First-principles data

SiO₂ in #141 (-2.4% uniaxial strain along [100], other dimensions held) was studied in DFT-PBE, where its calculated band gap equals 6.1 eV. As measured, unstrained SiO2 (α-quartz, P3121) has a band gap of 8.9 eV.

W was studied in DFT-PBEsol, where its density of states at the Fermi level equals 0.428 states/eV per atom.

Within DFT-PBE, ordered Hf₀.₅Zr₀.₅O₂ in #50 is found to have a formation energy of -3.5 eV/atom.

FePtNi₂ in #51 (+3% biaxial strain in the (100) plane) was studied in PET-OMat-S (machine-learned potential), where its volume equals 13 Å³/atom.

VTaO₄ in #65 (at 20 GPa) was studied in PW91, where its density of states within about 0.2 eV of the Fermi level equals 0.551 states/eV per atom, its spin polarisation near the Fermi level equals 90.30 % and its largest spin moment on one atom equals 1.670 μB.

Within PET-OMat-S (machine-learned potential), IrRh in #25 is found to have an energy relative to the Pmmm order of -11.27 meV/atom.

TiCrP in #189 (at 20 GPa) was studied in DFT-PBEsol, where its calculated band gap equals 0.0 eV.

Within DFT-PBEsol, ordered In₀.₅Ga₀.₅N in #115 (+3.6% shear strain between [110] and [001]) is found to have an energy relative to the unstrained cell of 5.652 meV/atom and a shear stress of 3.781 GPa.

H2TeO3 in P1 (at 10 GPa) was studied in DFT-PBEsol, where its electron effective mass equals 0.68 m_e.

Mg₂VO₄ in #227 (spins alternating (001) planes) was studied in DFT (LDA), where its magnetic moment equals 0.0 μB/atom.

ordered Mg₀.₅Cd₀.₅Te₀.₇₅Se₀.₂₅ in #5 (-1% biaxial strain in the (001) plane) was studied in PW91, where its electron effective mass equals 0.14 m_e.

TaNb₂C₃ in #71 (+2% biaxial strain in the (001) plane) was studied in PW91, where its calculated band gap equals 0.0 eV.

ZnIn₂Se₄ in #227 was studied in DFT-PBE, where its density equals 5.614 g/cm³, its mean distance to the nearest neighbour equals 2.605 Å, its lattice constant a equals 11.31 Å and its shortest distance from In to another atom equals 2.777 Å. Experimentally, ZnIn2Se4 (tetragonal) has a density of 5.36 g/cm³ (experimental density).

PbSi₂N₄ in #11 was studied in DFT-PBEsol, where its density equals 5.847 g/cm³, its mean distance to the nearest neighbour equals 1.783 Å, its lattice constant a equals 8.088 Å, its lattice constant b equals 3.084 Å, its lattice constant c equals 8.308 Å and its β of the conventional cell equals 118.9 °.

Within DFT-PBE, FeNiB in #38 (+1.5% uniaxial strain along [001]) is found to have a density of states within about 0.4 eV of the Fermi level of 0.818 states/eV per atom, a spin polarisation near the Fermi level of -31.68 %, a largest spin moment on one atom of 1.912 μB, an energy relative to the unstrained cell of 1.947 meV/atom and a uniaxial stress, positive in tension of 4.444 GPa.

Within DFT-PBE, HfMn₆Si₆ in #191 is found to have a magnetic moment of 0.8 μB/atom.

Ga₂NSb in #156 was studied in DFT (LDA), where its density of states within about 0.4 eV of the Fermi level equals 0.322 states/eV per atom.

WReSeTe₃ in #156 was studied in vdW-DF, where its density of states within about 0.2 eV of the Fermi level equals 0.561 states/eV per atom.

GeSi₅ in #156 (+2% biaxial strain in the (0001) plane, other dimensions held) was studied in DFT-PBE (remark: doubtful), where its energy relative to the unstrained cell equals 10.95 meV/atom.

ordered Mg₀.₄Cd₀.₂Zn₀.₄O in #160 (R3m order with 20% unlike pairs) was studied in DFT-PBE, where its density equals 4.690 g/cm³ and its mean distance to the nearest neighbour equals 2.009 Å.

Within BLYP, CaSc₂ZrO₆ in #155 is found to have a hole mass (harmonic mean over directions) of 0.819 m_e.

Within DFT-PBEsol, trigonal Mg₃As₂ (-2% biaxial strain in the (10-10) plane) is found to have a lattice constant c of 6.544 Å, a density of 3.598 g/cm³, a mean distance to the nearest neighbour of 2.643 Å, a shortest distance from Mg to its first shell of neighbours of 2.597 Å, a longest distance from Mg to its first shell of neighbours of 2.967 Å and a strain normal to the (10-10) plane of 1.903 %. Measurements on unstrained Mg3As2 (hexagonal high-temperature modification, P-3m1) find a = 4.26, c = 6.738 Å. Measurements on unstrained Mg3As2 (phase not stated) find a density of 3.15 g/cm³ (298 K).

Al2Se2Te in R3m was studied in PBE+D3(BJ), where its formation energy equals -0.6 eV/atom.

Within MS2, InGaBSb₃ in #8 (+2% uniaxial strain along [010]) is found to have a calculated band gap of 0.0 eV.

GeO₂ in #20 (+2% biaxial strain in the (001) plane) was studied in DFT-r2SCAN, where its electron effective mass equals 0.48 m_e.

Within DFT-PBEsol, PtNiSi₂ in #4 (+1% biaxial strain in the (001) plane) is found to have a volume of 14 Å³/atom.

BaCu₂O₂ in #141 was studied in PW91, where its hole mass (harmonic mean over directions) equals 0.923 m_e.

ordered Ta₀.₅Nb₀.₅O₂ in #14 (-0.5% biaxial strain in the (010) plane) was studied in DFT-r2SCAN, where its volume equals 12 Å³/atom.

CaAl₂HfO₆ in #123 (on the lattice of SrAl2HfO6) was studied in DFT-PBEsol, where its electron effective mass equals 0.57 m_e.

ordered Sc₀.₈In₀.₂N in #166 was studied in DFT-PBEsol, where its lattice constant a equals 3.198 Å, its lattice constant c equals 38.85 Å, its density equals 5.280 g/cm³ and its mean distance to the nearest neighbour equals 2.244 Å.

GaAlSb2 in P-4m2 was studied in HSE06@PBE, where its calculated band gap equals 1.0 eV.

Li₂ZrMoO₆ in #146 was studied in PET-OMAD-S (machine-learned potential), where its shear modulus (Hill average) equals 64.86 GPa, its Young's modulus (Hill average) equals 160.1 GPa, its elastic constant C11 equals 178.3 GPa, its elastic constant C12 equals 46.34 GPa, its elastic constant C13 equals 62.99 GPa and its elastic constant C33 equals 209.8 GPa.